When the (101̄0) face of Al₃Pt₂ in #164 (10.9 Å film) is calculated with vdW-DF-cx, the vacuum work function is 4.60 eV.

We ran SevenNet-0 (machine-learned potential) on AlBAsSb in #160 (remark: doubtful: it relaxed to a cell whose proportions differ from the given one's by over 8%) and found that its G_Hill is 17.44 GPa, its Hill-averaged Young's modulus is 48.34 GPa, its stiffness matrix element C11 is 89.17 GPa, its stiffness matrix element C12 is 45.08 GPa, its stiffness matrix element C13 is 79.74 GPa and its stiffness matrix element C33 is 122.4 GPa.

When Mo₂WReP₄As₄ in #1 is calculated with GGA-PBEsol, the crystallographic density D_x is 8.783 g/cm3, the mean distance to the closest neighbouring atom is 2.356 Å, the lattice parameter a is 5.922 Å, the b-axis lattice constant is 6.074 Å, the unit-cell edge length c is 6.076 Å and the mean interatomic distance between tungsten and its 7 nearest neighbouring atoms is 2.523 Å.

We ran GGA-PBE on AlGa₂N₃ in #44 and found that its V/N is 11.4 Å3/atom.

We ran LDA on full-Heusler Ni₂MnSb and found that its density of states within about 0.2 eV of the Fermi energy is 0.524 states/eV per atom, its ⟨v_F⟩ is 4.719 10⁵ m/s, its spin polarisation near the Fermi level is -6.05 % and its largest atomic spin magnetic moment is 3.265 Bohr magnetons.

When MgCaSi₂O₆ in #148 is calculated with GGA-PBEsol, the crystallographic density D_x is 3.217 g/cm3, the mean distance to the closest neighbouring atom is 1.855 Å, the lattice parameter a is 4.809 Å, the unit-cell edge length c is 16.74 Å and the mean interatomic distance between silicon and its 3 nearest neighbouring atoms is 1.771 Å. Measurements on MgCaSi2O6 (diopside, C2/c) find a density of 3.277 g/cm³ (single crystal, 298 K, X-ray density).

We ran GGA-PBEsol on SrCaPt2Cd in Imm2 and found that its density of states within about 0.2 eV of the Fermi energy is 0.433 states/eV per atom.

We ran vdW-DF2 on bismuth replacing selenium (site 4 of 5) in a sheet of Sn₃SSe₅ (1 in 15) (remark: doubtful: it includes the strain energy of another functional's geometry) and found that its substitutional energy is 1.45 eV.

We ran WC on a neutral silicon antisite on the zirconium site (site 2 of 2) in Zr₂GeSiO₈ in #82 (24-atom cell, from the pure elements) (remark: doubtful: it includes the strain energy of another functional's geometry) and found that its energy of formation is 5.79 eV.

We ran r²SCAN on GaInO₃ in #161 and found that its G_Hill is 81.55 GPa, its Hill-averaged Young's modulus is 213.5 GPa, its stiffness matrix element C11 is 347.2 GPa, its stiffness matrix element C12 is 167.3 GPa, its stiffness matrix element C13 is 108.0 GPa and its stiffness matrix element C33 is 254.3 GPa.

We ran r²SCAN on Ga substituting for In in Sc6In2CN in Fm-3m (1 in 8) and found that its density of states within about 0.4 eV of the Fermi energy is 0.318 states/eV per atom.

When the (112̄0) face of BiMn₂As in #187 (7.6 Å film) is calculated with WC, the density of states within about 0.2 eV of the Fermi energy is 0.551 states/eV per atom, the spin polarisation near the Fermi level is -4.46 % and the largest atomic spin magnetic moment is 3.406 Bohr magnetons.

We ran HSE06@PBE on a neutral O vacancy (site 6 of 6) in SnSiGeO6 in P1 (27-atom cell) and found that its computed largest energy gap near the Fermi level is 4.418 eV and its computed energy gap between occupied and unoccupied states is 4.418 eV.

We ran r²SCAN on Mn2Fe2Pt5Ni7 in P2 and found that its V/N is 12.8 Å3/atom.

We ran LDA on GaAl₃Zr₄Hf₈ in #42 and found that its density of states within about 0.4 eV of the Fermi energy is 0.908 states/eV per atom and its mixing enthalpy with respect to Pmm2 Hf₂ZrAl and Pmm2 Hf₂ZrGa is 0.392 meV/atom.

When the (010) surface of MgZn3O4 in Cm (4.9 Å film) is calculated with r²SCAN, the surface energy γ is 1.29 J m⁻².

We ran rigid-ion Morse (force field) on the (10-11) surface of Fe2O3 in R-3c (7.8 Å film) and found that its surface energy γ is 4.16 J m⁻². Measurements on Fe2O3 (haematite, R-3c) find a mean surface energy of 1.357 J/m² (surface free energy in vacuo).

When the (010) surface of MgZnO2 in C2/m (7.6 Å film) is calculated with GGA-PBE, the computed band gap is 0.81 eV. In the lab, Mg0.5Zn0.5O (alloy) shows a band gap of 4.5 eV (film).

When the (101) face of t-HfO₂ (11.9 Å film) is calculated with GGA-PBE, the ionization potential is 6.78 eV.

We ran RPBE on GaInSc₂O₆ in #146 (remark: doubtful: it includes the strain energy of another functional's geometry) and found that its mixing enthalpy with respect to R3̄ ScInO₃ and R3̄ ScGaO₃ is 8.672 meV/atom.

When bismuth replacing silicon (site 4 of 4) in IrTi₃Si₄ in #6 (12.5% Bi) is calculated with LDA, the density of states within about 0.4 eV of the Fermi energy is 0.600 states/eV per atom.

We ran GGA-PBE on the (11-20) surface of Al2BAs3 in P3m1 (7.7 Å film) and found that its ionization potential is 5.17 eV.

When ordered Sc₀.₅In₀.₅N in #156 is calculated with r²SCAN+D3(BJ)-ATM, the lowest optical-branch frequency at the BZ center (negative for an imaginary mode) is 127.3 cm^-1.

We ran LDA on the (001) face of NaCl-type BiLu (12.3 Å film) and found that its vacuum work function is 4.28 eV.